Calculated properties

Compound  Space group  Theory  Refractive index  Optical anisotropy Δn
MoTe2O7  Pmn21  r2SCAN, of the electrons alone, at long wavelengths  2.116  0.108